DFT results

[HSE06-D3(BJ)//r2SCAN+rVV10] amorphous Si3N4 with 4.3 NH2 and 4.3 NH per nm², reaction N-H* + Ru(EtCp)(dmpd) → N-Ru(dmpd)* + EtCpH (Ru(EtCp)(dmpd) = (2,4-dimethylpentadienyl)(ethylcyclopentadienyl)ruthenium) at a full inhibitor layer of acetylacetone (enol) (bound by Hacac + NH2* → C5H7O2* + NH3; 3.4 per nm²), 1.16 nm² cell (remark: not checked against measurements; from a constrained structure, not a true saddle; its edge-sharing tetrahedra may be unusually reactive; one patch of a glass that a learned potential made; the slab has a lower form): apparent barrier (transition state vs. separated reactants) = 9.28 eV, activation barrier from the adsorbed state = 10.03 eV, TS energy on the inhibited surface relative to that on the uninhibited surface, each at its best site = 8.09 eV
[r2SCAN+rVV10] a-SiO₂ with an OH site density of 4.1 sites/nm², reaction O-H* + MoO2Br2 → O-MoO2Br* + HBr at a full inhibitor layer of (dimethylamino)trimethylsilane (bound by SiMe3(NMe2) + H* → SiC3H9* + C2H7N; 2.8 per nm²), surface cell area 1.45 nm² (remark: not checked against measurements; one patch of a glass that a learned potential made; the slab has a lower form): apparent barrier (transition state vs. separated reactants) = 0.85 eV, activation barrier from the adsorbed state = 1.32 eV, TS energy on the inhibited surface relative to that on the uninhibited surface, each at its best site = 0.90 eV, energy change of reaction from isolated reactants to adsorbed products = 0.13 eV, energy of the separated products relative to the separated reactants = 0.40 eV
[rev-vdW-DF2//r2SCAN+rVV10] amorphous HfO2 with 6.7 OH per nm², reaction [C5H7O2]* + Hf(NMe2)4 → NMe2* + [C5H7O2]Hf(NMe2)3* (Hf(NMe2)4 = tetrakis(dimethylamido)hafnium) at a full inhibitor layer of acetylacetone (enol) (bound by Hacac + OH* → C5H7O2* + H2O; 3.3 per nm²), 1.19 nm² cell (remark: not checked against measurements; from a constrained structure, not a true saddle; one patch of a glass that a learned potential made): apparent barrier (transition state vs. separated reactants) = 1.61 eV, activation barrier from the adsorbed state = 2.24 eV
[r2SCAN+rVV10] clean W(110), reaction HfCp(NMe2)3 → Hf(C5H5)(NMe2)2* + NMe2* (HfCp(NMe2)3 = (cyclopentadienyl)tris(dimethylamido)hafnium) at a full inhibitor layer of methanesulfonic acid (bound by MeSO3H → CH3SO3* + ½ H2; 6.1 per nm²), surface cell area 1.48 nm² (remark: not checked against measurements; a surface atom is drawn up, over an unknown barrier; from a constrained structure, not a true saddle; its electronic state is in doubt): apparent barrier (transition state vs. separated reactants) = 7.24 eV, activation barrier from the adsorbed state = 8.08 eV, TS energy on the inhibited surface relative to that on the uninhibited surface, each at its best site = 10.20 eV
[rev-vdW-DF2//r2SCAN+rVV10] a-Al₂O₃ with an OH site density of 7.2 sites/nm², reaction O-H* + AlMe2(OiPr) → O-AlMe(OiPr)* + CH4 (AlMe2(OiPr) = isopropoxodimethylaluminium), surface cell area 1.11 nm² (remark: r2SCAN+rVV10 missed its lab check on barriers; one patch of a glass that a learned potential made; the slab has a lower form): apparent barrier (transition state vs. separated reactants) = -1.60 eV
[r2SCAN+rVV10] clean Ru(0001), reaction Ru(EtCp)2 → C14H17Ru* + H* (by C-H scission; Ru(EtCp)2 = bis(ethylcyclopentadienyl)ruthenium) at a full inhibitor layer of hexamethyldisilazane (bound by SiMe3(NHSiMe3) → Si2C6H18N* + ½ H2; 1.9 per nm²), surface cell area 1.57 nm² (remark: not checked against measurements): apparent barrier (transition state vs. separated reactants) = 0.22 eV, activation barrier from the adsorbed state = 0.93 eV, TS energy on the inhibited surface relative to that on the uninhibited surface, each at its best site = 2.51 eV, energy change of reaction from isolated reactants to adsorbed products = -0.21 eV